DFT results

compound & symmetry & system & functional & theoretical E$_g$ [eV] \\
\hline
rhombohedral Al$_6$Si$_5$ & R-3c & +1% strain applied along the [0001] axis & QSGW & 0.98 \\